DFT results

## CrMn2S6Si (R3)
HSE06 hybrid DFT results
net magnetic moment: 1.20 μB per atom

## intermetallic Fe5Pt4Ni (Pmmm)
DFT (PBEsol) results
net magnetic moment: 1.61 μB per atom

## IOPu (P4/nmm)
HISS results
net magnetic moment: 1.67 μB per atom

## intermetallic RhNi3Ag2 (Amm2)
r2SCAN+rVV10 results
net magnetic moment: 0.47 μB per atom

## Heusler Co2FeIn
revTPSS results
net magnetic moment: 1.28 μB per atom

## intermetallic Cr5Ir (P4/mmm), -3% biaxial strain in the (100) plane
MS2 results
remark: doubtful: the run may have ended in a false, metastable or unconverged electronic or spin state
net magnetic moment: 0.46 μB per atom

## intermetallic NbMn2Ga (Fm-3m)
BEEF-vdW results
net magnetic moment: 0.50 μB per atom

## Fe5CoZn2 (Pbam)
BEEF-vdW results
net magnetic moment: 1.76 μB per atom

## B1 CCr, -2% biaxial strain in the (001) plane
DFT-LDA results
remark: doubtful
net magnetic moment: 0.00 μB per atom

## intermetallic Co4NiAl3 (P4mm)
WC results
net magnetic moment: 0.60 μB per atom

## intermetallic Pt2Ni3 (I4/mmm)
rev-vdW-DF2+SOC results
net magnetic moment: 0.44 μB per atom

## Co5Cu (P2/m), +3% biaxial strain in the (010) plane
TPSS results
net magnetic moment: 1.40 μB per atom